When Ca3Al2Ge2 [Immm] (r2SCAN structure, axes a < b < c) is calculated with r2SCAN+SOC, the Sharvin conductance per unit area through the (001) plane is 0.0611 ×10¹⁵ S/m², the Sharvin conductance per unit area through the (100) plane is 0.261 ×10¹⁵ S/m², the Sharvin conductance per unit area through the (010) plane is 0.215 ×10¹⁵ S/m², the Sharvin conductance per unit area through the (110) plane is 0.253 ×10¹⁵ S/m², the Sharvin conductance per unit area through the (101) plane is 0.255 ×10¹⁵ S/m² and the Sharvin conductance per unit area through the (011) plane is 0.211 ×10¹⁵ S/m².
When an O vacancy near the interface of amorphous Al2O3 on amorphous SiO2 (2.1 Å into the amorphous Al2O3 from interface 2, at a site bonded to 3 Al) is calculated with DFT-HSE06 (remark: one site in one model; a metastable level; the glass itself may hold the carrier; this method missed its lab check), the -1/-2 CTL referenced to the VBM of amorphous SiO2 is 5.64 eV and the CTL (-1/-2) depth below the a-SiO2 CBM is 1.83 eV.
When an O atom (bonded to 2 In and 1 Ga; 3.62 Å from the defect) at interstitial H (charge +1; as a hydroxyl; nearest metals Zn at 2.4 Å, In at 2.6 Å, In at 2.7 Å, Ga at 2.9 Å and In at 3.4 Å) in amorphous InGaZnO4 of low density (5.53 g/cm³) is calculated with HSE06 on r2SCAN geometries (remark: such values missed their lab check; a learned potential made the glass; includes a lasting rearrangement of the glass), the ¹⁷O quadrupolar coupling constant C_Q is 5.32 MHz.
When Ta on Al's site in AlSb [F-43m] is calculated with r2SCAN+rVV10 (remark: the spin is unsure), the N_unpaired (q = +2) is 0.0, the N_unpaired (q = +1) is 1, the N_unpaired (q = 0) is 2, the N_unpaired (q = -1) is 3, the N_unpaired (q = -2) is 2 and the Ta local moment for q = +1 (PAW sphere) is 0.70 Bohr magnetons.